DFT results

crystal & symmetry & method & remark & net magnetization [Bohr magnetons per atom] \\
\hline
orthorhombic Y3Cu2Ga & Cmcm & r²SCAN & the magnetic order is undecided & 0.09 \\
orthorhombic MgZn2BeO4 & Pmn2_1 & r²SCAN & - & 0.00 \\
tetragonal ordered BeTe0.5S0.5 & I-42d & r²SCAN & - & 0.00 \\
HfBi4 & P4/mcc & r²SCAN+rVV10 & - & 0.00 \\
trigonal Li3Nb6O11 & P-3m1 & r²SCAN & the magnetic order is undecided & 0.15 \\
orthorhombic cadmium orthogermanate (Cd2GeO4) & Imma & HSE & - & 0.00 \\
hexagonal RuZn5 & P-62m & r²SCAN & - & 0.00 \\
AuCl2 & P-1 & r²SCAN+rVV10 & - & 0.00 \\
Cr23C6 & Fm-3m & r²SCAN & the magnetic order is undecided & 0.06 \\
tetragonal CaRh2Ge2 & I4/mmm & r²SCAN & - & 0.00 \\
trigonal Li2Ni3Zn4 & P-3m1 & r²SCAN & - & 0.00 \\
rutile-type manganous fluoride & - & r²SCAN & - & 0.00 \\
hexagonal NdAgHg & P-6m2 & r²SCAN+rVV10 & 4f moments left out; the magnetic order is undecided & 0.02 \\
tetragonal PdAu4In2 & I4/mmm & r²SCAN & - & 0.00 \\
orthorhombic Cr2B3 & Cmcm & DFT-LDA & - & 0.00 \\
trigonal Ca2In2Te5 & P-3m1 & rev-vdW-DF2 & - & 0.00 \\